Calculated properties

Q: What does HSEsol give for triclinic La₁₁Au₁₂SiBi₁₆ [P1]?
A: The formation energy is -0.8 eV per atom.